Computed values

crystal  lab value  functional  remark  result
β-Zr₂N₂S (101̄0) with an orthorhombic Zr₂Se (010) overlayer  -  r2SCAN+rVV10 with HSE06 band edges  this method failed a lab check: a barrier's change between two metals on one substrate  electron barrier -0.0281 eV; hole barrier 1.46 eV
P21/c MoO2(10-1) on P-62m CaP(10-10)  -  r2SCAN+rVV10 with HSE06 band edges  this method failed a lab check: a barrier's change between two metals on one substrate  electron barrier 0.558 eV; hole barrier 0.468 eV
cubic Rb₂S (111) with an orthorhombic SrSn (001) overlayer, lattice match 2  -  r2SCAN+rVV10 with HSE06 band edges  this method failed a lab check: a barrier's change between two metals on one substrate  electron barrier 0.803 eV; hole barrier 2.16 eV
InSe (0001) (P6₃/mmc) with a bcc V (110) overlayer  -  r2SCAN+rVV10 with HSE06 band edges  this method failed a lab check: a barrier's change between two metals on one substrate  electron barrier 0.573 eV; hole barrier 0.549 eV
trigonal La₂O₂Se (011̄1) with a cubic LaPd₃ (100) overlayer  -  r2SCAN+rVV10 with HSE06 band edges  this method failed a lab check: a barrier's change between two metals on one substrate  electron barrier 1.69 eV; hole barrier 1.57 eV
orthorhombic Ba₃P₄ (100) with a tetragonal TiAl (001) overlayer, lattice match 3  -  r2SCAN+rVV10 with HSE06 band edges  this method failed a lab check: a barrier's change between two metals on one substrate  electron barrier 0.585 eV; hole barrier 0.486 eV
trigonal GaPO₄ (101̄0) with a tetragonal TiAl (101) overlayer, lattice match 3  -  r2SCAN+rVV10 with HSE06 band edges  this method failed a lab check: a barrier's change between two metals on one substrate  electron barrier 0.615 eV; hole barrier 6.10 eV
HfSe₂ monolayer on a Pd (100) electrode  -  r2SCAN+rVV10 with HSE06 band edges  this method failed a lab check: a barrier's change between two contacts, against spectra  electron barrier 0.373 eV; hole barrier 0.763 eV
CaWO₄ (001) (scheelite type)/In (101) interface  -  r2SCAN+rVV10 with HSE06 band edges  -  electron barrier 1.02 eV
tetragonal NiSi₃P₄ (101) with a hexagonal TaS₂ (0001) overlayer  -  r2SCAN+rVV10 with HSE06 band edges  this method failed a lab check: a barrier's change between two metals on one substrate  electron barrier 0.566 eV; hole barrier 0.346 eV
HfS₂ monolayer on a TaN (100) electrode  -  r2SCAN+rVV10 with HSE06 band edges  this method failed a lab check: a barrier's change between two contacts, against spectra  electron barrier 0.264 eV; hole barrier 1.79 eV
hexagonal AlN (101̄0) with a cubic LaSn₃ (100) overlayer  -  r2SCAN+rVV10 with HSE06 band edges  this method failed a lab check: a barrier's change between two metals on one substrate  electron barrier 2.64 eV; hole barrier 3.00 eV
Al₂O₃ (100) (β-gallia structure)/NiAl (110) interface  -  r2SCAN+rVV10 with HSE06 band edges  -  electron barrier 2.49 eV
trigonal CaSb₂O₆ (112̄0) with a fcc Au (111) overlayer  -  r2SCAN+rVV10 with HSE06 band edges  this method failed a lab check: a barrier's change between two metals on one substrate  electron barrier 1.94 eV; hole barrier 2.86 eV
rhombohedral InSe (0001) with a L12 CuAu₃ (100) overlayer  -  r2SCAN+rVV10 with HSE06 band edges  this method failed a lab check: a barrier's change between two metals on one substrate  electron barrier -0.104 eV; hole barrier 1.23 eV
Dy/CdS (0001̄) interface  -  r2SCAN with HSE06 band edges  this method failed a lab check: a barrier's change between two contacts on one III–V crystal; this method failed a lab check: a barrier's change between two nitrides or other such compounds on Si or Ge; 4f levels left out  electron barrier 0.0340 eV; hole barrier 2.13 eV
P213 RhSi(110) on I-42d ZnGeAs2(110)  -  r2SCAN+rVV10 with HSE06 band edges  this method failed a lab check: a barrier's change between two metals on one substrate  electron barrier 0.537 eV; hole barrier 0.485 eV
wurtzite-stannite Cu₂MgSiSe₄ (110) with a fcc Au (110) overlayer, lattice match 3  -  r2SCAN+rVV10 with HSE06 band edges  this method failed a lab check: a barrier's change between two metals on one substrate  electron barrier 1.19 eV; hole barrier 0.930 eV
tetragonal ZnF₂ (101) with a cubic Ir (111) overlayer  -  r2SCAN+rVV10 with HSE06 band edges  this method failed a lab check: a barrier's change between two metals on one substrate  electron barrier 2.40 eV; hole barrier 3.75 eV
tetragonal AgInSe₂ (101) with a hexagonal AuSn (101̄0) overlayer  -  r2SCAN+rVV10 with HSE06 band edges  this method failed a lab check: a barrier's change between two metals on one substrate  electron barrier -0.0923 eV; hole barrier 0.975 eV
monoclinic AlGa₃N₄ (010) [wurtzite (11-20)] with a hexagonal V₂AlC (0001) overlayer  -  r2SCAN+rVV10 with HSE06 band edges  this method failed a lab check: a barrier's change between two metals on one substrate  electron barrier 0.526 eV; hole barrier 3.21 eV
orthorhombic SiS₂ (100) with a tetragonal W₅Si₃ (101) overlayer  -  r2SCAN+rVV10 with HSE06 band edges  this method failed a lab check: a barrier's change between two metals on one substrate  electron barrier 1.50 eV; hole barrier 2.38 eV
monoclinic ScAl₃N₄ (010) [wurtzite (11-20)] with a hexagonal NdGa₂ (101̄1) overlayer  -  r2SCAN+rVV10 with HSE06 band edges  this method failed a lab check: a barrier's change between two metals on one substrate; 4f levels left out  electron barrier 2.04 eV; hole barrier 3.00 eV
TiO₂ (101) (anatase structure)/Pd (111) interface  Pd on TiO2: Schottky barrier for electrons 0.67 eV (initial value in air, before hydrogen exposure)  r2SCAN+rVV10 with HSE06 band edges  -  electron barrier 0.454 eV